[PET-OMAD-S (machine-learned potential)] cubic ordered HfAuIn0.25Ga0.75 (space group P-43m, cubic), at a pressure of 4 GPa: V/N = 20 Å^3/atom